First-principles data

When an unsupported 5-cation-layer Hf0.5Zr0.5O2 (111) slab cleaved from the centrosymmetric orthorhombic Pbcn phase (alternating Hf/Zr planes, NH replacing O at a coverage of 2 per 48 Å² per side, indexed to a 4.9 × 5.7 × 5.2 Å cell) is calculated with PBEsol on r²SCAN+rVV10 geometries (remark: not checked against measurements), the energy of the parent bulk crystal relative to the bulk monoclinic (P21/c) phase is 146.2 meV per cation.